First-principles data

With HSE06 ΔSCF on r2SCAN+rVV10 geometries, we obtain for an F atom (in CF; bonded to C) of reacted CF2 (split into CF (on O and Zr) and F (on Zr)) on clean (-111) face of ZrO2 in the monoclinic phase (surface coverage 0.75 nm⁻²) (remark: not checked against measurements; other products may be lower) a chemical shift ΔE_b of the fluorine 1s binding energy relative to fluorine bonded to carbon in CF2 vapour of -3.44 eV.
With HSE06 ΔSCF on r2SCAN+rVV10 geometries, we obtain for an F atom (bonded to C, and to La of the surface) of intact adsorbed hexafluoroacetylacetone (enol) on bare hexagonal La2O3(0001) (coverage 0.83 per nm²) (remark: not checked against measurements; a little less sure, as it converged slowly) a ΔE_B(F 1s) vs. F bonded to C in gas-phase Hhfac, mean of 3 alike atoms of -1.73 eV.
With PBEsol ΔSCF on r2SCAN+rVV10 geometries, we obtain for an F atom (bonded to Al of the surface; accepting an H bond from O) of reacted HF (split into F (on Al) and H (on O)) on bare, unpassivated (1-102) surface of the α polymorph of Al2O3 (surface coverage 0.82 nm⁻²) (remark: not checked against measurements; other products may be lower) a chemical shift ΔE_b of the fluorine 1s binding energy relative to fluorine bonded to hydrogen in HF vapour of -4.55 eV.
Calculations on an F atom (in F3S; bonded to S; F-S 1.69 Å) of reacted SF4 (split into F3S (on Ru) and F (on Ru)) on bare Ru(0001) (coverage 0.99 per nm²) with PBEsol ΔSCF on r2SCAN+rVV10 geometries (remark: not checked against measurements; other products may be lower) yield a ΔE_B(F 1s) + Φ(adsorbate-free surface), relative to the average over 4 F bonded to S in gaseous SF4 of -4.99 eV.
With r2SCAN ΔSCF on r2SCAN+rVV10 geometries, we obtain for an F atom (in F5W; bonded to W; accepting 2 H bonds from N; one of 4 alike) of the adsorbed product of the step N-H* + WF6 → N-WF5* + HF on TiN(111) with a full NH adlayer extending the nitrogen sublattice (surface coverage 1.08 nm⁻²) (remark: not checked against measurements; an idealized termination; the product may have lower forms) a BE(F 1s) + Φ(adsorbate-free surface) − BE(F 1s, F bonded to W in WF6 gas) of -6.03 eV, a F 1s BE shift, initial-state part (adsorbate-free surface WF added, reference: F bonded to W in gas-phase WF6) of -3.36 eV and a F 1s BE shift due to final-state effects, referenced to F bound to W in WF6 vapor (WF of the adsorbate-free surface added to the BE) of -2.67 eV.
With PBEsol ΔSCF on r2SCAN+rVV10 geometries, we obtain for an F atom (in C2H2F3O2; bonded to C; one of 3 alike) of reacted CF3COOH (turned into C2H2F3O2 (with H from the slab, on Si)) on H-capped Si(111) with H bonded 1:1 to the top-layer Si atoms (surface coverage 0.87 nm⁻²) (remark: not checked against measurements; other products may be lower) a chemical shift ΔE_b of the fluorine 1s binding energy relative to fluorine bonded to carbon in CF3COOH vapour of -1.77 eV.
Calculations on an F atom (bonded to C, and to Ta of the surface) of intact adsorbed hexafluorobutadiene on distorted cubic TaN(100) without adsorbates (surface coverage 0.65 nm⁻²) with RPBE ΔSCF on r2SCAN+rVV10 geometries (remark: not checked against measurements; the thin slab distorts; the surface is metastable, as it has a lower form; the slab is probably too thin, so it may be 0.4 eV off; at best metastable, as a reacted form is lower) yield a F 1s XPS chemical shift from F in the 1.31 Å F–C bond of gas-phase C4F6 (work function of the adsorbate-free surface added) of -5.00 eV.
With r2SCAN ΔSCF on r2SCAN+rVV10 geometries, we obtain for an F atom (bonded to C; F-C 1.39 Å; one of 3 alike) of intact adsorbed hexafluorobutadiene on bare (0001) β-Si3N4 (surface coverage 0.67 nm⁻²) (remark: not checked against measurements; the surface is metastable, as it has a lower form; at best metastable, as a reacted form is lower) a F 1s core-level shift vs. the mean of the 3 F atoms bonded to C in gas-phase C4F6 of -2.31 eV, a ΔE_IS(F 1s) relative to F bonded to C in gaseous C4F6, averaged over 3 such F atoms of -0.90 eV and a ΔE_FS(F 1s) relative to the mean over 3 F atoms bonded to C in gaseous C4F6 of -1.41 eV.
With r2SCAN ΔSCF on r2SCAN+rVV10 geometries, we obtain for an F atom (bonded to B; one of 3 alike) of intact adsorbed BF3 on OH/H-terminated Si0.5Ge0.5(100) (OH on Si and H on Ge of each dimer, alternating sides along the row) (surface coverage 0.82 nm⁻²) (remark: not checked against measurements; one random arrangement of the alloy) a chemical shift ΔE_b of the fluorine 1s binding energy relative to fluorine bonded to boron in BF3 vapour of -4.13 eV, a F 1s binding-energy shift excluding final-state relaxation, relative to F bound to B in gaseous BF3 of -1.78 eV and an electronic relaxation part of the fluorine 1s XPS shift, referenced to F attached to B in BF3 vapour of -2.35 eV.
With HSE06 ΔSCF on r2SCAN+rVV10 geometries, we obtain for an F atom (bonded to Cl) of intact adsorbed ClF3 on bare monoclinic HfO2(-111) (coverage 0.76 per nm²) (remark: not checked against measurements; at best metastable, as a reacted form is lower; less sure, as electrons probably drifted into a level that the hole pulls down) a F 1s BE relative to that of F bound to Cl in ClF3 vapor (1.61 Å from the adjacent heavy atom) of -5.34 eV.
With RPBE ΔSCF on r2SCAN+rVV10 geometries, we obtain for an F atom (in C4F4; bonded to C; F-C 1.37 Å; one of 2 alike) of reacted hexafluorobutadiene (split into 2 × F (on Al) and C4F4 (on Al and Ni)) on bare NiAl(110) surface (surface coverage 1.08 nm⁻²) (remark: not checked against measurements; other products may be lower) a core-level F 1s binding-energy shift (relative to F bonded to C in gaseous C4F6, a weighted mean over 6 such atoms, after adding the adsorbate-free surface's work function) of -3.81 eV.
With r2SCAN ΔSCF on r2SCAN+rVV10 geometries, we obtain for an F atom (in FS; bonded to S) of reacted SF6 (split into FS (on Ta) and 5 × F (on Ta)) on clean Ta(110) (surface coverage 0.81 nm⁻²) (remark: not checked against measurements; other products may be lower) a BE(F 1s) + Φ(adsorbate-free surface) − BE(F 1s, F bonded to S in SF6 gas) of -6.54 eV, a F 1s BE shift, initial-state part (adsorbate-free surface WF added, reference: F bonded to S in gas-phase SF6) of -1.88 eV and a F 1s BE shift due to final-state effects, referenced to F bound to S in SF6 vapor (WF of the adsorbate-free surface added to the BE) of -4.66 eV.
Calculations on a substitutional fluorine impurity at the oxygen site neighboring a substitutional magnesium impurity at the titanium site in rutile TiO2 (charge -1, atom: F with 1 Mg at 2.01 Å, 2 Ti at 2.09 to 2.11 Å and 1 O at 2.59 Å, part of the defect) with PBEsol ΔSCF on r2SCAN geometries (remark: such values missed their lab check, which had only other elements) yield a ΔE_B(F 1s) relative to F_O (q = +1) of -0.01 eV.
With r2SCAN ΔSCF, we obtain for a substitutional fluorine impurity at the oxygen site neighboring a substitutional silicon impurity at the yttrium site in cubic Y2O3 (charge +2, on the Y site with 6 O at 2.25 to 2.33 Å, atom: F with 3 Y at 2.25 to 2.30 Å and 3 O at 2.75 to 2.81 Å, part of the defect) (remark: such values missed their lab check, which had only other elements) a ΔE_B(F 1s) relative to F_O (q = +1) of -0.26 eV, a F 1s initial-state CLS vs. F_O (q = +1) of -0.29 eV and a final-state screening term in ΔE_B(F 1s) relative to F_O(q = +1) of 0.03 eV.
With PBEsol ΔSCF on r2SCAN+rVV10 geometries, we obtain for an F atom (in F5W; bonded to W; F-W 1.88 Å) of the adsorbed product of the step WF6 → WF5* + F* on bare GaN(10-10) (coverage 1.01 per nm²) (remark: not checked against measurements; the product may have lower forms; less sure, as electrons probably drifted into a level that the hole pulls down) a chemical shift ΔE_b of the fluorine 1s binding energy relative to fluorine bonded to tungsten in WF6 vapour of -3.81 eV.
With r2SCAN ΔSCF on r2SCAN+rVV10 geometries, we obtain for an F atom (in C2F3O2; bonded to C; one of 3 alike) of the adsorbed product of the step OH* + CF3COOH → O2CCF3* + H2O on (010) β-Ga2O3 hydroxylated to 5.8 bridging and 5.8 terminal OH/nm² (surface coverage 0.73 nm⁻²) (remark: not checked against measurements; the product may have lower forms) a chemical shift ΔE_b of the fluorine 1s binding energy relative to fluorine bonded to carbon in CF3COOH vapour of -1.22 eV, a F 1s binding-energy shift excluding final-state relaxation, relative to F bound to C in gaseous CF3COOH of -0.35 eV and an electronic relaxation part of the fluorine 1s XPS shift, referenced to F attached to C in CF3COOH vapour of -0.87 eV.
Calculations on a substitutional lanthanum impurity at the calcium site neighboring a substitutional sodium impurity at the calcium site in fluorite CaF2 (charge 0, atom: F with 1 La at 2.34 Å, 2 Ca at 2.35 Å and 1 Na at 2.51 Å, 2.3 Å from the defect) with PBEsol ΔSCF on r2SCAN geometries (remark: such values missed their lab check, which had only other elements) yield a ΔE_B(F 1s) relative to the perfect crystal of 0.18 eV.
Calculations on an F atom (in C4F3; bonded to C; one of 3 alike) of reacted hexafluorobutadiene (split into 3 × F (on W) and C4F3 (on W)) on bare W(110) (coverage 0.88 per nm²) with RPBE ΔSCF on r2SCAN+rVV10 geometries (remark: not checked against measurements; other products may be lower) yield a ΔE_B(F 1s) + Φ(adsorbate-free surface), relative to the average over 6 F bonded to C in gaseous C4F6 of -3.95 eV.
With r2SCAN ΔSCF on r2SCAN+rVV10 geometries, we obtain for an F atom (bonded to Ge of the surface) of reacted NF3 (split into F2N (on Ge) and F (on Ge)) on Ge(100)-(2×1):H with H–Ge–Ge–H dimers (surface coverage 0.78 nm⁻²) (remark: not checked against measurements; other products may be lower) a chemical shift ΔE_b of the fluorine 1s binding energy relative to fluorine bonded to nitrogen in NF3 vapour of -5.89 eV, a F 1s binding-energy shift excluding final-state relaxation, relative to F bound to N in gaseous NF3 of -3.17 eV and an electronic relaxation part of the fluorine 1s XPS shift, referenced to F attached to N in NF3 vapour of -2.72 eV.
With r2SCAN ΔSCF on r2SCAN+rVV10 geometries, we obtain for an F atom (in HF, which has no bond to the surface; bonded to H; donating an H bond to F) of reacted F2 (split into F (on Si) and HF (with H from the slab, with no bond to the surface)) on hydrogen-terminated 4H-SiC(0001) with a single Si–H bond on every outermost Si atom (surface coverage 1.02 nm⁻²) (remark: not checked against measurements; other products may be lower) a F 1s binding energy shift relative to F bonded to F in gas-phase F2 of -5.23 eV, an initial-state F 1s CLS vs F bonded to F in F2(g) of -4.16 eV and a final-state contribution to the F 1s core-level shift relative to F bonded to F in gas-phase F2 of -1.07 eV.
Calculations on an F atom (bonded to Ti, and to Ir of the surface; F-Ti 2.08 Å, F-surface Ir 2.06 Å) of intact adsorbed TiF4 on Ir(111) surface with a 1/4 ML (2×2) oxygen overlayer in fcc hollow sites (surface coverage 0.98 nm⁻²) with PBEsol ΔSCF on r2SCAN+rVV10 geometries (remark: not checked against measurements; partly dissociated, with a bond stretched by over 18%; a bond of the surface opens) yield a BE(F 1s) + Φ(adsorbate-free surface) − BE(F 1s, F bonded to Ti in TiF4 gas) of -3.80 eV.
Calculations on a substitutional fluorine impurity at the oxygen site neighboring a substitutional lanthanum impurity at the hafnium site in ordered Hf0.5Zr0.5O2 in Pc (polar orthorhombic phase, Hf and Zr in alternate (001) planes, charge 0, on the O site with 2 Hf at 2.04 to 2.13 Å and 1 Zr at 2.17 Å, atom: F with 1 Hf at 2.10 Å, 1 Zr at 2.26 Å, 1 La at 2.44 Å and 3 O at 2.57 to 2.71 Å, part of the defect) with r2SCAN ΔSCF (remark: such values missed their lab check, which had only other elements) yield a ΔE_B(F 1s) relative to F_O (q = +1) of -0.19 eV, a F 1s initial-state CLS vs. F_O (q = +1) of -0.22 eV and a final-state screening term in ΔE_B(F 1s) relative to F_O(q = +1) of 0.03 eV.
With r2SCAN ΔSCF on r2SCAN+rVV10 geometries, we obtain for an F atom (in C5HF6O2; bonded to C; one of 6 alike) of reacted hexafluoroacetylacetone (enol) (split into C5HF6O2 (on Zn) and H (on O)) on hydroxylated wurtzite ZnO(10-10), with 3.0 terminal OH, 3.0 bridging OH and 3.0 H2O per nm² of surface (surface coverage 0.75 nm⁻²) (remark: not checked against measurements; other products may be lower) a ΔE_B(F 1s) vs. F bonded to C in gas-phase Hhfac, mean of 6 alike atoms of -1.37 eV, an initial-state part of the F 1s shift (relative to F bonded to C in gaseous Hhfac, a mean over 6 such atoms) of -0.32 eV and a final-state (screening) part of the F 1s shift (relative to F bonded to C in gaseous Hhfac, a mean over 6 such atoms) of -1.05 eV.
Calculations on an F atom (in C5H2F5O2; bonded to C; one of 4 alike) of reacted hexafluoroacetylacetone (enol) (split into C5H2F5O2 (on Al and N) and F (on Al)) on bare AlN(10-10) surface (surface coverage 1.08 nm⁻²) with HSE06 ΔSCF on r2SCAN+rVV10 geometries (remark: not checked against measurements; other products may be lower) yield a ΔE_B(F 1s) vs. F bonded to C in gas-phase Hhfac, mean of 6 alike atoms of -1.15 eV.